## dissociation of adsorbed SiH4 into adsorbed SiH3 and H on O-precovered Mo(110) (10.7 O atoms per nm²), 1.12 nm² cell
optB88-vdW//rev-vdW-DF2 results
remark: the same calculation in rev-vdW-DF2 missed its lab check on clean surfaces' barriers; the layer rearranges into a lower form than its reference; the layer rearranges into a higher form than its reference, and a lower one may exist; an adsorbed state may be short-lived; the layer has a lower arrangement that the search missed
ETS − E(separately adsorbed products): 1.25 eV